hydrolytic Si–O cleavage facilitated by aqueous F⁻ in a Si(OSiH3)2(OH)-OSiH3 cluster representing SiO2, with 3 extra explicit water molecules and 1 M etchant, via an associative route by LC-ωPBE-D3(BJ)/SMD//B3LYP-D4 (remark: this method missed its lab check; in ωB97M-V/SMD it lies below a neighboring minimum, so is no barrier from that side) → ΔG‡ for H transfer via TS3 measured from the separated reactants at 25 °C 64.1 kJ/mol
Si–N bond cleavage in the silicon nitride cluster model Si(NH2)2(OH)-NHSiH3 by HF with H3PO4 in aqueous solution, 1 M pre-complexed etchant, +3 explicit H2O, associative route by ωB97M-V/C-PCM//B3LYP-D4 (remark: this method missed its lab check; in ωB97M-V/SMD it lies below a neighboring minimum, so is no barrier from that side) → G_rel of the 3rd TS (2 H transfers, T = 25 °C, separated reactants as reference) -60.4 kJ/mol
the aqueous cleavage of the Si-O bond of Si(CH=CH2)(OH)2-OSiH3 (a cluster model of a low-k film or a silane's monolayer) by H3PO4, 3 further explicit waters, etchant at 1 mol/L, associative path by r²SCAN-D4/SMD//B3LYP-D4 (remark: this method missed its lab check; in ωB97M-V/SMD it lies below a neighboring minimum, so is no barrier from that side) → relative Gibbs energy of TS3 (Si-O scission, 25 °C, separated reactants = 0) 64.1 kJ/mol
the aqueous cleavage of the Si-O bond of Si(OH)3-OSiH3 (a cluster model of SiO2) by HF, 6 further explicit waters, etchant at 1 mol/L, associative path by r²SCAN-D4/SMD//B3LYP-D4 (remark: this method missed its lab check; in ωB97M-V/SMD it lies below a neighboring minimum, so is no barrier from that side) → relative Gibbs energy of TS3 (Si-O scission, 25 °C, separated reactants = 0) 39.2 kJ/mol
aqueous cleavage of the Si-O bond of SiF3-OSO2OH (a cluster model of SiO2 in sulfuric acid) by F⁻, with 3 extra explicit water molecules and 1 M etchant, via an associative route by ωB97M-V/SMD//B3LYP-D4 (remark: this method missed its lab check; in ωB97M-V/SMD it lies below a neighboring minimum, so is no barrier from that side) → G_rel of the 3rd TS (2 H transfers, T = 25 °C, separated reactants as reference) -110.4 kJ/mol
H3PO4-assisted aqueous reaction SiF3-OSi(NH2)3 + H2O (Si–O cleavage, Si oxynitride cluster model), with 3 extra explicit water molecules and 1 M etchant, via an associative route by r²SCAN-D4/SMD//B3LYP-D4 (remark: this method missed its lab check; in ωB97M-V/SMD it lies below a neighboring minimum, so is no barrier from that side) → ΔG‡ for H transfer via TS3 measured from the separated reactants at 25 °C -39.7 kJ/mol, ΔG(TS4) vs. separated reactants (H transfer, 25 °C) -15.6 kJ/mol
the aqueous cleavage of the Ge-O bond of Ge(OH)F2-OGe(OH)3 (a cluster model of GeO2) by water, 3 further explicit waters, in pure water, associative path by r²SCAN-D4/SMD//B3LYP-D4 (remark: this method missed its lab check; in ωB97M-V/SMD it lies below a neighboring minimum, so is no barrier from that side) → ΔG‡ for H transfer via TS3 measured from the separated reactants at 25 °C -15.2 kJ/mol, ΔG(TS4) vs. separated reactants (H transfer, 25 °C) -8.8 kJ/mol
Si-Si cleavage by OH⁻(aq) in SiGe modeled as the SiH(GeH3)2-SiH3 cluster, with 3 extra explicit water molecules and 1 M etchant, via an associative route by ωB97M-V/C-PCM//B3LYP-D4 (remark: this method missed its lab check; in ωB97M-V/SMD it lies below a neighboring minimum, so is no barrier from that side) → ΔG‡ for H transfer via TS3 measured from the separated reactants at 25 °C 35.0 kJ/mol
SiON wet-etch step in which HF2⁻ cleaves the Si-N bond of the model cluster Si(NHSiH3)(OSiH3)(OH)-NHSiH3 in water, with 3 extra explicit water molecules and 1 M etchant, via an associative route by ωB97M-V/C-PCM//B3LYP-D4 (remark: this method missed its lab check) → relative Gibbs energy of TS3 (Si-N scission, 25 °C, separated reactants = 0) 16.4 kJ/mol, Gibbs energy ΔG of the post-reactive complex relative to the reactants at infinite separation (25 °C) -26.8 kJ/mol
the aqueous cleavage of the Si-N bond of Si(NHSiH3)2(OH)-NHSiH3 (a cluster model of silicon nitride) by NH2OH (by its O), 3 further explicit waters, etchant at 1 mol/L, associative path by PBE0-D3(BJ)/SMD//B3LYP-D4 (remark: this method missed its lab check) → relative Gibbs energy of TS3 (Si-N scission, 25 °C, separated reactants = 0) 47.9 kJ/mol, Gibbs energy ΔG of the post-reactive complex relative to the reactants at infinite separation (25 °C) 3.4 kJ/mol
Si-Si bond cleavage in SiF3-Si(SiH3)3 (a cluster model of silicon) by OH⁻ in aqueous solution, with 3 extra explicit water molecules and 1 M etchant, via an associative route by ωB97M-V/C-PCM//B3LYP-D4 (remark: this method missed its lab check; in ωB97M-V/SMD it lies below a neighboring minimum, so is no barrier from that side) → ΔG‡ for H transfer via TS3 measured from the separated reactants at 25 °C -51.8 kJ/mol
aqueous cleavage of the Si-N bond of Si(NH2)2-NH in the ring Si(NH2)2NH(SiH2NH) (a cluster model of silicon nitride) by water, +3 explicit H2O, pure H2O, associative by LC-ωPBE-D3(BJ)/SMD//B3LYP-D4 (remark: this method missed its lab check; in ωB97M-V/SMD it lies below a neighboring minimum, so is no barrier from that side) → Gibbs free energy of TS3 (Si-N bond cleavage and H transfer) relative to the separated reactants at 25 °C -25.7 kJ/mol